Task: estimate the GGA-PBE result for an isolated sheet of Sc2SeTeS (remark: doubtful: it includes the strain energy of another functional's geometry).
Answer: formation energy -1.5 eV/atom

Task: estimate the r²SCAN result for Li6CdCl8 [Fm-3m] (remark: doubtful: it includes the strain energy of another functional's geometry).
Answer: formation energy -1.9 eV/atom